Computed values

1. Cd<sub>5</sub>S<sub>3</sub>SeTe [R3m], (11-20) surface, slab thickness = 4.2 Å: PBE+D3(BJ) (remark: doubtful: it includes the strain energy of another functional's geometry) surface energy 0.40 J/m²
2. MgSi [P-1], (010) surface, slab thickness = 17.3 Å: RPBE (remark: doubtful: it includes the strain energy of another functional's geometry) surface energy 0.71 J/m²
3. CdHgSSe [R3m], (11-20) surface, slab thickness = 8.6 Å: PET-OMAD-S (machine-learned potential) surface energy 0.26 J/m²
4. platinum diantimonide [P-3m1], (11-20) surface, slab thickness = 3.9 Å: PBE (remark: doubtful: it includes the strain energy of another functional's geometry) surface energy 0.53 J/m²
5. ordered HgSe<sub>0.2</sub>Te<sub>0.8</sub> [Cm], (010) surface, slab thickness = 6.8 Å: PBEsol surface energy 0.20 J/m²
6. corundum-type Ti2O3 [R-3c], (0001) surface, 4.6 Å film: PBE (remark: doubtful: it includes the strain energy of another functional's geometry) surface energy 1.10 J/m²
7. rock-salt ZrN [Fm-3m], (001) surface, 11.5 Å film: PBE surface energy 1.37 J/m²
8. In3AsSb2 [Imm2], (010) surface, 20.7 Å film: PBE surface energy 0.35 J/m²